Computed values

trigonal silver aluminum disulfide (P3m1), Co atom occupying an Ag lattice site, 1 out of 9 / r2SCAN meta-GGA / total magnetic moment per cell: 2 Bohr magnetons / largest single-site spin moment (m_max): 1.853 Bohr magnetons
cinnabar-phase cadmium telluride, Mo atom occupying a Cd lattice site, 1 out of 12 / r2SCAN+rVV10 / total magnetic moment per cell: 2 Bohr magnetons / largest single-site spin moment (m_max): 1.822 Bohr magnetons
wurtz-kesterite Li2ZnGeSe4, Ni atom occupying a Li lattice site (site 1 of 2), 1 out of 8 / r2SCAN meta-GGA / total magnetic moment per cell: 1 Bohr magnetons / largest single-site spin moment (m_max): 0.950 Bohr magnetons
FeSi-type RuSi (P213), Ti substituting for Ru, 1 in 16 / r2SCAN meta-GGA (remark: doubtful: the moment doesn't fit the electron count, so bands are partly filled on this k-mesh) / total magnetic moment per cell: 1.411 Bohr magnetons / largest single-site spin moment (m_max): 0.223 Bohr magnetons
AgAlO2 (P63/mmc), Pt substituting for Al, 12.5% Pt / r2SCAN+rVV10 (remark: doubtful) / total magnetic moment per cell: 0.181 Bohr magnetons / largest single-site spin moment (m_max): 0.086 Bohr magnetons
rhombohedral germanium diiodide (R-3m), Te atom occupying an I lattice site (site 2 of 3), 4.17% Te-doped / rev-vdW-DF2 (remark: doubtful: the moment doesn't fit the electron count, so bands are partly filled on this k-mesh) / total magnetic moment per cell: 0.689 Bohr magnetons / largest single-site spin moment (m_max): 0.125 Bohr magnetons
tetragonal Sc2VO5 (I-4), Nb atom occupying a vanadium lattice site (4-fold site), 1 out of 5 / r2SCAN meta-GGA / total magnetic moment per cell: 5 Bohr magnetons / largest single-site spin moment (m_max): 1.013 Bohr magnetons
monoclinic Fr2Na3I5 (C2/m), Mg atom occupying a Na lattice site (6-fold site), 1 out of 9 / DFT (PBEsol) (remark: doubtful: the moment doesn't fit the electron count, so bands are partly filled on this k-mesh) / total magnetic moment per cell: 0.750 Bohr magnetons / largest single-site spin moment (m_max): 0.370 Bohr magnetons
Cu2CrGaO4 (C2/m), Co substituting for Cu, 1 in 8 / r2SCAN+rVV10 / total magnetic moment per cell: 2 Bohr magnetons / largest single-site spin moment (m_max): 2.553 Bohr magnetons
UNiGa5 (P4/mmm), neutral Ni-on-Ga antisite (12-fold site), 28-atom cell / HSE12s (remark: not the ground state; doubtful) / total magnetic moment per cell: 10.37 Bohr magnetons
Zr2VTe6, neutral Te vacancy defect (next to 1 V and 2 Zr) in a sheet, 27-atom host supercell / DFT (PBEsol) (remark: doubtful) / total magnetic moment per cell: 4.874 Bohr magnetons
N2S3Cl2, As substituting for S (site 3 of 3) in a sheet, 1 in 15 / DFT-LDA / total magnetic moment per cell: 1 Bohr magnetons / largest single-site spin moment (m_max): 0.185 Bohr magnetons
monoclinic SrHOI (C2/m), La atom occupying a Sr lattice site, 1 out of 8 / PBEsol+D3(BJ) (remark: doubtful: the moment doesn't fit the electron count, so bands are partly filled on this k-mesh) / total magnetic moment per cell: 0.889 Bohr magnetons / largest single-site spin moment (m_max): 0.531 Bohr magnetons
Ra2ZrO4 (I4/mmm), neutral Zr vacancy, 35-atom cell / r2SCAN+D3(BJ) / total magnetic moment per cell: 4 Bohr magnetons / largest single-site spin moment (m_max): 0.814 Bohr magnetons
MgCdSe2 (P-4m2), Sb substituting for Se, 1 in 16 / PBEsol+D3(BJ)+SOC (remark: doubtful: the moment doesn't fit the electron count, so bands are partly filled on this k-mesh) / total magnetic moment per cell: 0.836 Bohr magnetons / largest single-site spin moment (m_max): 0.184 Bohr magnetons / maximum absolute m_orb over all atomic sites: 0.031 Bohr magnetons
orthorhombic Si2CN4 (Aea2), Ir atom occupying a Si lattice site, 25% Ir-doped / MS-B86bl / total magnetic moment per cell: 1 Bohr magnetons / largest single-site spin moment (m_max): 0.501 Bohr magnetons
α-strontium metatantalate, Ru atom occupying a Ta lattice site, 1 out of 8 / DFT (PBEsol) / total magnetic moment per cell: 3 Bohr magnetons / largest single-site spin moment (m_max): 1.562 Bohr magnetons
rhombohedral CsBiSe2 (R-3m), Pb atom occupying a Bi lattice site, 1 out of 7 / DFT (PBEsol) / total magnetic moment per cell: 0.996 Bohr magnetons / largest single-site spin moment (m_max): 0.122 Bohr magnetons
tetragonal cadmium indate (I4_1/amd), Tl atom occupying a Cd lattice site, 1 out of 4 / DD-r2SCANH (remark: doubtful) / total magnetic moment per cell: 0.500 Bohr magnetons / largest single-site spin moment (m_max): 0.098 Bohr magnetons
GeHfO3 (R3m), Al substituting for Ge, 1 in 7 / r2SCAN meta-GGA / total magnetic moment per cell: 1 Bohr magnetons / largest single-site spin moment (m_max): 0.145 Bohr magnetons
Ga3AlP4 (I212121), neutral P vacancy (next to 4 Ga), 32-atom cell / MS1 (remark: doubtful) / total magnetic moment per cell: 0.926 Bohr magnetons
monoclinic Zn8S3Se2Te3 (Pm), Sb atom occupying a Se lattice site (site 2 of 2), 1 out of 4 / DFT (PBEsol) (remark: doubtful) / total magnetic moment per cell: 0.333 Bohr magnetons / largest single-site spin moment (m_max): 0.079 Bohr magnetons
trigonal In5GaP4Sb2 (P3m1), neutral In vacancy defect (site 3 of 5), 36-atom host supercell / mBEEF (remark: doubtful) / total magnetic moment per cell: 0.333 Bohr magnetons / largest single-site spin moment (m_max): 0.030 Bohr magnetons
trigonal MgCd4ZnTe6 (P3m1), Sb atom occupying a Te lattice site (site 5 of 6), 4.17% Sb-doped / HSE03 (remark: doubtful: a missing or small moment may come from starting with too little spin, or none) / total magnetic moment per cell: 0.000 Bohr magnetons / largest single-site spin moment (m_max): 0.000 Bohr magnetons